[r2SCAN+rVV10//rev-vdW-DF2] reaction Co(acac)3* → Co(CH3C(O)CHC(CH2)O)(acac)2* + H* on Co/Si-terminated CoSi(100) precovered with 5.1 Cl per nm², 1.56 nm² cell, acac: acetylacetonate (remark: the same calculation in rev-vdW-DF2 missed its lab check on clean surfaces' barriers; the energy of spin polarization is rev-vdW-DF2's; the slab's lower magnetic state isn't used): activation energy (Ea) relative to the adsorbed reactant state = 1.52 eV, apparent activation energy relative to the gas-phase reactant = 0.78 eV
[r2SCAN on r2SCAN+rVV10 geometries] Ru(0001) slab with an ordered (2×2) overlayer of O adatoms in threefold hcp positions (¼ monolayer), Ni atom (bonded to 4 C, and to 3 Ru of the surface) of intact adsorbed NiCp2, 0.99 nm⁻² coverage (remark: partly dissociated, with a bond stretched by over 18%): Bader atomic charge q(Ni) in the electronic ground state = 0.36 e, final-state Bader charge of Ni, including the core-hole charge = 0.44 e, Bader electrons gained by the adsorbate upon core-hole creation (overestimates the charge transfer) = 0.94
[LAK on r2SCAN geometries] non-crystalline In-Ga oxide of metal composition In:Ga = 1:5, O atom (bonded to 3 Ga; 2.76 Å from the defect) at an O vacancy holding one H (charge -1; as H on metal; the missing O was bonded to 3 Ga; nearest metals Ga at 2.0 Å, Ga at 2.2 Å, Ga at 2.2 Å, Ga at 3.4 Å and In at 3.5 Å) (remark: such values missed their lab check; a learned potential made the glass; it may ionize in a larger cell; metals trap two of the electrons, and in HSE06 such forms are almost never as stable as charge +1): ¹⁷O quadrupolar coupling constant C_Q = 4.46 MHz
[HSE06 on r2SCAN geometries] non-crystalline Ga-Zn oxide of metal composition Ga:Zn = 1:1, Zn atom (bonded to 4 O; 3.90 Å from the defect) at an O vacancy (charge +2; the missing O was bonded to 2 Ga and 1 Zn; nearest metals Ga at 2.0 Å, Ga at 2.1 Å, Zn at 2.1 Å, Ga at 2.2 Å and Ga at 3.2 Å) (remark: such values missed their lab check; a learned potential made the glass; includes a lasting rearrangement of the glass): nuclear quadrupole coupling constant C_Q of ⁶⁷Zn = 15.4 MHz
[r2SCAN] H_i near SiO2/4H-SiC on the polar (0001) and (0001̄) faces (model 3), 2.0 Å from interface 2 on the amorphous SiO2 side, C face (000-1) of 4H-SiC, q = +1: 1 C bonds, q = -1: 1 C bonds (remark: one site in one model; includes a wider rearrangement of the stack; its rebonding leaves an atom further out short of a bond; the H stays a proton, with its electrons on the stack's own atoms; its depth differs with its charge; the same calculation in HSE06 missed its lab check): effective correlation energy U for defect charge q = 0 = -0.96 eV
[r2SCAN-D4/SMD//B3LYP-D4] reaction of HCl with AlF2(H2O)–OAl(OH)2(H2O) (model compound for Al2O3) that cleaves the Al–O linkage in aqueous solution, reactants plus 3 explicit H2O, preformed etchant complex conc. 1 M, incoming group attaches to the metal first (remark: this method missed its lab check; the metal has fewer neighbors than in many solids, so may react far more easily than its film; the metal may hold too few waters; ωB97M-V's barriers on metals are below measured ones; forms with a further bridge, which can be much lower, were left out): activation free energy at 25 °C (largest rise from the reactants or any earlier minimum) = 59.1 kJ mol⁻¹, lg(k/s⁻¹) per bond from Eyring theory at 25 °C and c(preassociated etchant) = 1 mol/L = 2.4
[RPBE on r2SCAN geometries] W2C (space group P-31m), Ge on W's site, rich limits set by the pure elements or spontaneous vacancies, ignoring other compounds (remark: not checked against measurements): heat of solution of bulk germanium at the W-rich limit = 2.86 eV, heat of solution of bulk germanium at the C-rich limit = 2.81 eV
[HSE06 on r2SCAN geometries] F-43m 3C-SiC with O impurities filling 6.25% of the Si sites (N_O = 3.0×10²¹ cm⁻³), host at its undoped r2SCAN lattice constants, regularly spaced neutral dopants with local mm2 symmetry, without spin-orbit effects (remark: not checked against measurements; other states lie between the host-like edges): calculated doping-induced change in the separation of the host-like conduction and valence band edges = 0.436 eV, calculated HOMO–LUMO gap of the doped supercell over the sampled k-points = 1.444 eV